Computed values

formula  system  functional  remark  log10 of the rate constant in cm³ molecule⁻¹ s⁻¹ (100 °C, high-pressure limit)  log10 of the rate constant in cm³ molecule⁻¹ s⁻¹ (200 °C, high-pressure limit)  log10 of the rate constant in cm³ molecule⁻¹ s⁻¹ (300 °C, high-pressure limit)  log10 of the rate constant in cm³ molecule⁻¹ s⁻¹ (400 °C, high-pressure limit)
gas-phase formation of BF$_{3}$ and CH$_{4}$ from BF$_{2}$CH$_{3}$ and HF by protonolysis  -  transition-state theory with Eckart tunneling on PBE0-D3(BJ)//ωB97X-D3(BJ)  the same calculation in ωB97M-V missed its lab check on rates  -27.1  -24.4  -22.6  -21.2
homogeneous gas reaction in which BCl(CH$_{3}$)$_{2}$ and Al(CH$_{3}$)$_{3}$ swap ligands to yield B(CH$_{3}$)$_{3}$ and Al(CH$_{3}$)$_{2}$Cl  -  transition-state theory with Eckart tunneling on r²SCAN-D4//ωB97X-D3(BJ)  not checked against measurements; overstated, as the saddle lies below the reactants  -12.7  -13.2  -13.4  -13.6
the gas-phase protolysis Si(CH3)3(OH) + H2O → Si(CH3)2(OH)2 + CH4  -  transition-state theory with Eckart tunneling on r²SCAN-D4//ωB97X-D3(BJ)  the same calculation in ωB97M-V missed its lab check on rates  -36.9  -32.3  -29.2  -27.0
the gas-phase protolysis Ta(CH3O)(CH3)2Cl2 + CH3OH → Ta(CH3O)2(CH3)Cl2 + CH4  -  transition-state theory with Eckart tunneling on PBE0-D3(BJ)//ωB97X-D3(BJ)  the same calculation in ωB97M-V missed its lab check on rates  -17.6  -17.2  -16.8  -16.5
gas-phase ligand exchange SiBr4 + Al(N(CH3)2)3 → SiBr3N(CH3)2 + Al(N(CH3)2)2Br  -  transition-state theory with Eckart tunneling on ωB97M-V//ωB97X-D3(BJ)  not checked against measurements  -17.3  -17.0  -16.7  -16.6
gas-phase formation of SiH$_{2}$BrI and HI from SiH$_{2}$I$_{2}$ and HBr by protonolysis  -  transition-state theory with Eckart tunneling on PW6B95-D3(BJ)//ωB97X-D3(BJ)  the same calculation in ωB97M-V missed its lab check on rates  -32.4  -28.2  -25.5  -23.6
homogeneous gas reaction in which Ti(CH$_{3}$)Cl$_{3}$ and AlH(CH$_{3}$)$_{2}$ swap ligands to yield TiHCl$_{3}$ and Al(CH$_{3}$)$_{3}$  -  transition-state theory with Eckart tunneling on ωB97M-V//ωB97X-D3(BJ)  not checked against measurements; overstated, as the saddle lies below the reactants  -15.3  -15.4  -15.4  -15.4
gas-phase formation of TaH$_{3}$Cl$_{2}$ and CH$_{4}$ from TaH$_{2}$(CH$_{3}$)Cl$_{2}$ and H$_{2}$ by protonolysis  -  transition-state theory with Eckart tunneling on CCSD(T)//ωB97X-D3(BJ)  the same calculation in ωB97M-V missed its lab check on rates; its basis overbinds saddles with such heavy atoms, so the barrier is probably too low  -21.5  -19.6  -18.3  -17.3
gas-phase formation of WOBrF$_{3}$ and HF from WOF$_{4}$ and HBr by protonolysis  -  transition-state theory with Eckart tunneling on PBE0-D3(BJ)//ωB97X-D3(BJ)  the same calculation in ωB97M-V missed its lab check on rates  -19.5  -18.1  -17.2  -16.6
homogeneous gas reaction in which MoF$_{5}$ and SiH$_{2}$Cl$_{2}$ swap ligands to yield MoHF$_{4}$ and SiHCl$_{2}$F  -  transition-state theory with Eckart tunneling on CCSD(T)//ωB97X-D3(BJ) (ωB97X-V for some structures)  not checked against measurements; its basis overbinds saddles with such heavy atoms, so the barrier is probably too low  -20.7  -19.5  -18.8  -18.2
gas-phase metathesis reaction Sn(N(CH$_{3}$)$_{2}$)4 + Si$_{2}$H$_{6}$ ⟶ SnH(N(CH$_{3}$)$_{2}$)3 + CH$_{3}$N(CH$_{3}$)SiH$_{2}$SiH$_{3}$  -  transition-state theory with Eckart tunneling on PBE0-D3(BJ)//ωB97X-D3(BJ)  not checked against measurements  -18.9  -18.1  -17.5  -17.1
the gas-phase abstraction Ni(dmap)2 + CH3 → Ni(CH3N(CH2)CH2CH(CH3)O)(dmap) + CH4  dmap: 1-dimethylamino-2-propoxide  transition-state theory with Eckart tunneling on r²SCAN-D4//ωB97X-D3(BJ)  not checked against measurements; spin-contaminated  -16.1  -15.6  -15.2  -14.8
gas-phase oxidative addition of N$_{2}$H$_{4}$ to Pt(CH$_{2}$CHCH$_{2}$)$_{2}$ to form Pt(CH$_{2}$CHCH$_{2}$)$_{2}$(NH$_{2}$)$_{2}$  -  transition-state theory with Eckart tunneling on PBE0-D3(BJ)//ωB97X-D3(BJ)  the same calculation in ωB97M-V missed its lab check on rates; spin-contaminated; may be far slower at low pressure  -43.8  -37.5  -33.3  -30.3
the gas-phase ligand exchange IrCl(CO)3 + SiH(CH3)3 → IrH(CO)3 + SiCl(CH3)3  -  transition-state theory with Eckart tunneling on ωB97M-V//ωB97X-D3(BJ)  not checked against measurements  -19.8  -19.0  -18.4  -18.0
homogeneous gas reaction in which TiF$_{4}$ and SnCl$_{4}$ swap ligands to yield TiClF$_{3}$ and SnCl$_{3}$F  -  transition-state theory with Eckart tunneling on PBE0-D3(BJ)//ωB97X-D3(BJ)  not checked against measurements  -19.1  -18.0  -17.3  -16.8
gas-phase reaction WO$_{2}$Cl$_{2}$ + CH$_{3}$CH(CH$_{3}$)OH → WO$_{2}$(CH$_{3}$CH(CH$_{3}$)O)Cl + HCl  -  transition-state theory with Eckart tunneling on r²SCAN-D4//ωB97X-D3(BJ)  the same calculation in ωB97M-V missed its lab check on rates  -15.7  -15.6  -15.6  -15.6
gas-phase formation of Pt(CH$_{3}$S)F$_{5}$ and HF from PtF$_{6}$ and CH$_{3}$SH by protonolysis  -  transition-state theory with Eckart tunneling on ωB97M-V//ωB97X-D3(BJ)  this method missed its lab check on rates; in ωB97M-V at 300 °C it's limited by collisions, so only an upper bound; one step's saddle wasn't found in DFT; overstated, as the saddle lies below the reactants; strong spin-orbit coupling is left out  -9.5  -9.4  -9.4  -9.3
insertion channel of the gas-phase GeH$_{2}$ + NbF$_{5}$ reaction leading to Nb(GeH$_{2}$F)F$_{4}$  -  transition-state theory with Eckart tunneling on ωB97M-V//ωB97X-D3(BJ)  this method missed its lab check on rates; in ωB97M-V at 300 °C it's limited by collisions, so only an upper bound; overstated, as the saddle lies below the reactants; may be far slower at low pressure  -9.5  -9.5  -9.5  -9.6
gas-phase oxidative addition Cu(hfac) + N2H4 → Cu(hfac)(NH2)2  hfac: hexafluoroacetylacetonate  transition-state theory with Eckart tunneling on PW6B95-D3(BJ)//ωB97X-D3(BJ)  the same calculation in ωB97M-V missed its lab check on rates; spin-contaminated; may be far slower at low pressure; the pair may be trapped as a complex  -17.8  -17.1  -16.6  -16.2
gas-phase formation of SnF$_{4}$ and CH$_{4}$ from Sn(CH$_{3}$)F$_{3}$ and HF by protonolysis  -  transition-state theory with Eckart tunneling on ωB97M-V//ωB97X-D3(BJ)  this method missed its lab check on rates  -30.1  -26.6  -24.3  -22.6
the gas-phase ligand exchange SiH2I2 + SiCl4 → SiHClI2 + SiHCl3  -  transition-state theory with Eckart tunneling on PW6B95-D3(BJ)//ωB97X-D3(BJ)  not checked against measurements  -38.3  -33.5  -30.3  -28.1
gas-phase ligand exchange Cu(dmap)2 + Zn(C2H5)2 → Cu(C2H5)(dmap) + Zn(C2H5)(dmap)  dmap: 1-dimethylamino-2-propoxide  transition-state theory with Eckart tunneling on r²SCAN-D4//ωB97X-D3(BJ)  not checked against measurements; overstated, as the saddle lies below the reactants  -14.8  -14.3  -14.6  -14.8
the gas-phase oxidative addition RhCl3 + GeH4 → RhH(GeH3)Cl3  -  transition-state theory with Eckart tunneling on CCSD(T)//ωB97X-D3(BJ)  the same calculation in ωB97M-V missed its lab check on rates; a ground state's spin is unsure; part of the path wasn't followed, so the barrier may be higher; overstated, as the saddle lies below the reactants; may be far slower at low pressure; its basis overbinds saddles with such heavy atoms, so the barrier is probably too low  -9.5  -9.5  -9.7  -10.0
gas-phase protolysis TaH3Cp2 + CH3OH → TaH3(CH3O)Cp + CpH  -  transition-state theory with Eckart tunneling on r²SCAN-D4//ωB97X-D3(BJ)  the same calculation in ωB97M-V missed its lab check on rates  -29.4  -26.1  -23.9  -22.4